With r2SCAN+U with the gap of VASP's G0W0@r2SCAN, with independent particles, we obtain for iron(III) titanate (space group Cmcm, no. 63) (gap: G0W0, wavelength: 365, period: 100, width: 30, height: 150) a film's refractive index n at 365 nm of 3.02 and a film's extinction coefficient k at 365 nm of 0.53.